InAlGa₂As₃Sb (space group Cm, monoclinic); DFT-r2SCAN; average distance from Ga to its 4 nearest neighbors: 2.531 Å; average distance from Al to its 4 nearest neighbors: 2.522 Å
In3Ga3Al2As8 (space group Pm); DFT-PBEsol; average distance from Ga to its 4 nearest neighbors: 2.480 Å; average distance from In to its 4 nearest neighbors: 2.611 Å
ordered Ga₀.₂₅Al₀.₇₅N (space group Cm, monoclinic); DFT-PBE; average distance from Ga to its 4 nearest neighbors: 1.958 Å
In₄AlGaSb₆ (space group Pm, monoclinic); DFT-r2SCAN; average distance from Ga to its 4 nearest neighbors: 2.699 Å; average distance from Al to its 4 nearest neighbors: 2.707 Å
Al₃GaB₂P₆ (space group Pm, monoclinic); DFT-PBE; average distance from Ga to its 4 nearest neighbors: 2.341 Å; average distance from Al to its 4 nearest neighbors: 2.346 Å
InAl₃Ga₂N₆ (space group Cm, monoclinic); DFT-PBE; average distance from Ga to its 4 nearest neighbors: 1.983 Å; average distance from Al to its 4 nearest neighbors: 1.924 Å
Al₂Ga₂SbAs₃ (space group Cmm2, orthorhombic); DFT-r2SCAN; average distance from Ga to its 4 nearest neighbors: 2.513 Å
In2GaBAl4N8 (space group Cm); DFT-PBEsol; average distance from Ga to its 4 nearest neighbors: 1.973 Å; average distance from B to its 4 nearest neighbors: 1.713 Å
InGa₂N₃ (space group Cm, monoclinic); DFT-PBEsol; average distance from Ga to its 4 nearest neighbors: 1.976 Å
Ga₂AlAs₃ (space group Pm, monoclinic); DFT-r2SCAN; average distance from Ga to its 4 nearest neighbors: 2.457 Å
monoclinic GaAlO3 (space group C2/m); DFT-PBEsol; average distance from Ga to its 4 nearest neighbors: 1.845 Å
ordered Ga₀.₇₅Al₀.₂₅As (space group Pm, monoclinic); DFT-PBEsol; average distance from Ga to its 4 nearest neighbors: 2.453 Å
ordered Ga₀.₂₅Al₀.₇₅As (space group Cc, monoclinic); DFT-PBEsol; average distance from Ga to its 4 nearest neighbors: 2.458 Å
In2Ga2BAlAs6 (space group Cm); DFT-PBEsol; average distance from Ga to its 4 nearest neighbors: 2.453 Å; average distance from B to its 4 nearest neighbors: 2.186 Å
Al₂Ga₄P₃As₃ (space group Cm, monoclinic); DFT-PBE; average distance from Ga to its 4 nearest neighbors: 2.437 Å; average distance from Al to its 4 nearest neighbors: 2.430 Å
In₂GaAlN₄ (space group Pm, monoclinic); DFT-PBEsol; average distance from Ga to its 4 nearest neighbors: 1.957 Å; average distance from In to its 4 nearest neighbors: 2.149 Å